GGA-PBEsol run on Hf2Pb [Cmcm] finished: electronic DOS in a window of about ±0.2 eV centered on the Fermi energy = 0.799 states/eV per atom
GGA-PBEsol run on Mo2TaN [C2/m] finished: electronic DOS in a window of about ±0.2 eV centered on the Fermi energy = 0.554 states/eV per atom, ⟨vF⟩ = 4.807 10⁵ m/s, polycrystalline shear modulus in the Voigt-Reuss-Hill approximation = 118.3 GPa, Hill-averaged Young's modulus = 313.1 GPa, ν_VRH = 0.323, polycrystalline longitudinal elastic wave velocity vl = 6.113 km/s
r2SCAN meta-GGA run on Cd2Ti3 [R-3m], lattice parameters set to Ti3Al2 values finished: electronic DOS in a window of about ±0.2 eV centered on the Fermi energy = 0.814 states/eV per atom, spin polarization P close to the Fermi level = 2.38 %, largest on-site spin moment = 0.937 Bohr magnetons
HSE06 hybrid DFT run on cobalt disilicide [I4/mcm] finished: electronic DOS in a window of about ±0.2 eV centered on the Fermi energy = 0.239 states/eV per atom
GGA-PBEsol run on CuMo3 [P2/m], lattice parameters set to Mo3Ag values finished: electronic DOS in a window of about ±0.2 eV centered on the Fermi energy = 0.831 states/eV per atom, ⟨vF⟩ = 3.593 10⁵ m/s
HSE06 hybrid DFT run on InAuLaSr [F-43m] finished: electronic DOS in a window of about ±0.2 eV centered on the Fermi energy = 0.646 states/eV per atom, ⟨vF⟩ = 5.148 10⁵ m/s
WC run on Pt2Mo3Ta3 [R32] finished: electronic DOS in a window of about ±0.2 eV centered on the Fermi energy = 1.035 states/eV per atom
HSE06 hybrid DFT run on delta′-niobium nitride [P63/mmc], -0.5% equibiaxial strain in (11-20) finished: electronic DOS in a window of about ±0.2 eV centered on the Fermi energy = 0.128 states/eV per atom, E(ε) − E(0) = 1.229 meV/atom, half-trace of the in-plane stress tensor (compression negative) = -3.755 GPa
HSE06 hybrid DFT run on MnCu2Al Heusler alloy [Fm-3m] finished: electronic DOS in a window of about ±0.2 eV centered on the Fermi energy = 0.281 states/eV per atom, spin polarization P close to the Fermi level = -21.36 %, largest on-site spin moment = 4.266 Bohr magnetons [measured: ordered moment 4 μB (Heusler, for Mn)]
DFT-LDA run on SnScMg2 [P4/mmm], under 4 GPa finished: electronic DOS in a window of about ±0.2 eV centered on the Fermi energy = 0.354 states/eV per atom, ⟨vF⟩ = 6.542 10⁵ m/s
HSE06 hybrid DFT run on TiHf3C2N2 [Cmmm] finished: electronic DOS in a window of about ±0.2 eV centered on the Fermi energy = 0.230 states/eV per atom
SCAN run on Cu3Rh [Pmmm] finished: electronic DOS in a window of about ±0.2 eV centered on the Fermi energy = 0.859 states/eV per atom, ⟨vF⟩ = 3.412 10⁵ m/s
r2SCAN+D3(BJ) run on MoZrS4 [Pm], +3% equibiaxial strain in (001) finished: electronic DOS in a window of about ±0.2 eV centered on the Fermi energy = 0.620 states/eV per atom, E(ε) − E(0) = 23.36 meV/atom, half-trace of the in-plane stress tensor (compression negative) = 6.012 GPa
GGA-PBEsol run on GaCu2Mn [Fm-3m] finished: electronic DOS in a window of about ±0.2 eV centered on the Fermi energy = 0.329 states/eV per atom, ⟨vF⟩ = 7.492 10⁵ m/s, spin polarization P close to the Fermi level = 1.90 %, polycrystalline shear modulus in the Voigt-Reuss-Hill approximation = 36.67 GPa, Hill-averaged Young's modulus = 101.3 GPa, elastic constant C11 = 148.2 GPa
r2SCAN+SOC run on TaNb2 [C2/m], uniaxial strain ε = +0.5% along [100] finished: electronic DOS in a window of about ±0.2 eV centered on the Fermi energy = 1.391 states/eV per atom, ⟨vF⟩ = 4.668 10⁵ m/s, E(ε) − E(0) = 0.213 meV/atom, uniaxial stress (+ tensile, − compressive) = 0.700 GPa
GGA-PBEsol run on HfPt2In [P4/mmm] finished: electronic DOS in a window of about ±0.2 eV centered on the Fermi energy = 0.474 states/eV per atom, ⟨vF⟩ = 5.164 10⁵ m/s, Drude ħω_p (rms average over x, y and z) = 4.670 eV, intraband plasma frequency ωp (E ∥ ab) = 4.872 eV, intraband plasma energy for polarisation parallel to the c axis = 4.237 eV, direction-averaged resistivity scaling figure of merit (ρ0λ) = 13.25 10⁻¹⁶ Ω m²
r2SCAN+D3(BJ) run on NbMoVS6 [Cm], -1% equibiaxial strain in (001) finished: electronic DOS in a window of about ±0.2 eV centered on the Fermi energy = 0.282 states/eV per atom, E(ε) − E(0) = 2.877 meV/atom, half-trace of the in-plane stress tensor (compression negative) = -2.674 GPa
r2SCAN+SOC run on NbCo2Si2 [I4/mmm] finished: electronic DOS in a window of about ±0.2 eV centered on the Fermi energy = 0.441 states/eV per atom
r2SCAN meta-GGA run on Au4Pt [I4/m], +1.5% biaxial strain in (100), no Poisson relaxation finished: electronic DOS in a window of about ±0.2 eV centered on the Fermi energy = 0.319 states/eV per atom, E(ε) − E(0) = 8.120 meV/atom, half-trace of the in-plane stress tensor (compression negative) = 4.865 GPa
v2-sregTM run on ZnRhMg [Amm2] finished: electronic DOS in a window of about ±0.2 eV centered on the Fermi energy = 0.259 states/eV per atom
r2SCAN meta-GGA run on Al5Rh4Ta [P4/mmm] finished: electronic DOS in a window of about ±0.2 eV centered on the Fermi energy = 0.282 states/eV per atom
OFR2 run on LaRuAsO [P4/nmm] finished: electronic DOS in a window of about ±0.2 eV centered on the Fermi energy = 0.258 states/eV per atom
HISS run on V3C2N [Immm] finished: electronic DOS in a window of about ±0.2 eV centered on the Fermi energy = 0.372 states/eV per atom, polycrystalline shear modulus in the Voigt-Reuss-Hill approximation = 244.8 GPa, Hill-averaged Young's modulus = 599.7 GPa, ν_VRH = 0.225, polycrystalline longitudinal elastic wave velocity vl = 10.52 km/s, transverse sound velocity vt of the polycrystalline aggregate = 6.267 km/s
r2SCAN+D3(BJ) run on AlW2C [P63/mmc] finished: electronic DOS in a window of about ±0.2 eV centered on the Fermi energy = 0.654 states/eV per atom